Computed values

- HfNiC [P-62m]: LDA (VWN) (remark: doubtful: the average over energy may be far from the value at the Fermi level itself, and can even change the other way) mean density of states in a window of roughly ±0.2 eV centred on EF 0.298 states/eV per atom